Calculated properties

According to PET-OMat-S (machine-learned potential), neutral Sn_In (site 2 of 4) in In9Sn2Bi [P4/mmm, No. 123] (24-atom cell, from the pure elements) (remark: doubtful: it relaxed to a cell whose proportions differ from the given one's by over 8%) has a formation energy E_f of 0.0 eV. According to r²SCAN+SOC, Sc4Ru3In [P4/mmm] has an average DOS within approximately ±0.4 eV of the Fermi level of 0.499 states/eV per atom. At the PET-MAD-S 1.6 (machine-learned potential) level, SrCaCu2P2 [P-3m1, No. 164] shows a G_VRH of 49.38 GPa, a Hill-averaged Young's modulus of 119.9 GPa, a C11 of 159.4 GPa, a C12 of 33.98 GPa, a C13 of 38.21 GPa and a C33 of 102.1 GPa. At the DFT (r2SCAN) level, the (100) surface of RbGdTe4 [P4/nbm] (13.5 Å film) (remark: doubtful: it includes the strain energy of another functional's geometry) shows a surface energy γ of 0.4 J/m2. At the MACE-MPA-0 (machine-learned potential) level, K8CoCuP4 [P2/m, No. 10] shows a G_VRH of 8.23 GPa, a Hill-averaged Young's modulus of 21.20 GPa, a highest Gamma-point phonon wavenumber of the calculated cell of 427.8 cm⁻¹, an enthalpy of mixing ΔH_mix from the R-3m end members K4CuP2 and K4CoP2 of 4.551 meV/atom, a Poisson's ratio from the Hill-averaged bulk and shear moduli of 0.288 and a longitudinal wave velocity of the polycrystalline aggregate of 3.752 km/s. According to DFT (LDA), the (101) Cu2ZnBr4 surface [I-42m, No. 121] (10.0 Å film) has an IP of 5.6 eV. At the SCAN+rVV10 level, Sn_Al in VMnFeAl [F-43m, No. 216] (1 in 8) (remark: doubtful) shows an average DOS within approximately ±0.4 eV of the Fermi level of 0.563 states/eV per atom and a M_tot per cell of 7 Bohr magnetons. At the MACE-MPA-0 (machine-learned potential) level, Ag substituting for Pt in LaPt4Zn [F-43m] (1 in 16) shows a substitution energy E_sub of 0.9 eV. At the hybrid DFT (HSE06) level, Sb_P (4-fold site) in Eu3Cu2Zn2P4 [P-3m1, No. 164] (1 in 12) shows an average DOS within approximately ±0.4 eV of the Fermi level of 0.047 states/eV per atom, a spin polarization around the Fermi energy of 89.99 %, a M_tot per cell of 63 Bohr magnetons and a largest atomic spin magnetic moment of 6.952 Bohr magnetons. According to r²SCAN+rVV10, Ir_Co in CoCl3 [C2/m, No. 12] (1 in 8) has a lattice constant a of 5.759 angstrom, a b lattice parameter of 9.975 angstrom, a lattice constant c of 5.930 angstrom, a doped-site bond distance d_avg, averaged over the 6 nearest neighbours of 2.334 angstrom and a relative change in volume per atom of 1.356 %. At the HSE12 level, neutral v_Os (6-fold site) in YbOs2 [P6_3/mmc, No. 194] (36-atom cell) shows an average DOS within approximately ±0.4 eV of the Fermi level of 0.790 states/eV per atom. According to PBEsol+DMFT, neutral v_Al (site 2 of 10) in CoAl5 [P3m1, No. 156] (48-atom cell) has a largest long-lived d-shell local moment in the paramagnetic state of 0.407 Bohr magnetons and a largest unscreened (instantaneous) d-shell local moment of 1.436 Bohr magnetons. At the DFT (PBEsol) level, CsK3Na4Se2Te2 [I4mm] shows a speed of sound (shear waves, polycrystal) of 1.763 km/s and a Debye temperature from elastic wave velocities of 183.5 K. According to DFT (r2SCAN), a (110)-cut slab of Ca5Zn4Ge (about 10 Å thick (on the ordered crystal's own axes), with Mg for the outermost Ca) has an average DOS within approximately ±0.2 eV of the Fermi level of 0.497 states/eV per atom. According to DFT (PBEsol), the (10-10) surface of YZrP2 [R-3m] (11.0 Å film) has a calculated band gap of 0.0 eV. At the hybrid DFT (HSE06) level, CaGe3 [I4/mmm, No. 139] (remark: doubtful) shows an average DOS within approximately ±0.4 eV of the Fermi level of 0.359 states/eV per atom. According to DFT (r2SCAN), V2HfTa2C5 [R3m, No. 160] has a lattice constant a of 3.110 angstrom and a lattice constant c of 37.65 angstrom. According to r²SCAN-L, the (010) Cd2ZnSeTe2 surface [Cm, No. 8] (8.8 Å film) has a CBM depth below vacuum of 3.7 eV. According to hybrid DFT (HSE06), a free-standing 2D crystal of ZrSn2Se6 has an IP of 6.7 eV. At the DFT (PBEsol) level, Mg3FeO4 [Pm-3m, No. 221] shows an average DOS within approximately ±0.4 eV of the Fermi level of 0.371 states/eV per atom, a spin polarization around the Fermi energy of -76.72 %, a largest atomic spin magnetic moment of 3.493 Bohr magnetons and an enthalpy of mixing ΔH_mix from the Fm-3m end members FeO and MgO of 34.98 meV/atom. According to DFT (r2SCAN), the (10-10) surface of Mg6PtAg2 [P-3m1] (8.1 Å film) has an average nearest-neighbor distance ⟨dNN⟩ of 2.717 angstrom and a separation of the closest pair of atoms of 2.625 angstrom. At the N12 level, a (001)-cut slab of Au6Cu5In (about 13 Å thick ({110} on the underlying cubic axes)) shows an average DOS within approximately ±0.2 eV of the Fermi level of 0.263 states/eV per atom. According to DFT (r2SCAN), the (001) ScPtAl surface [Pnma, No. 62] (3.8 Å film) has an average nearest-neighbor distance ⟨dNN⟩ of 2.477 angstrom, a film thickness (nucleus to nucleus) of 2.515 angstrom and a separation of the closest pair of atoms of 2.476 angstrom. According to hybrid DFT (HSE06), Ba2SbH [P4/nmm, No. 129] has a cell volume per atom of 32 Å³/atom.